{"compound": "rutile SnO2", "space_group": "P42/mnm", "system": "Ga on Sn's site, charge 0, spin 1/2, about C2v symmetry, nucleus: Sn with 6 O at 2.05 to 2.08 Å, 4.19 Å from the atom with the most spin, mean of 4 alike", "method": "hybrid DFT (HSE06)", "remark": "the isotropic part lacks core polarization", "¹¹⁹Sn isotropic hyperfine parameter [MHz]": 8.48, "A_dip(¹¹⁹Sn) (A∥ = A_iso + 2A_dip) [MHz]": -0.39}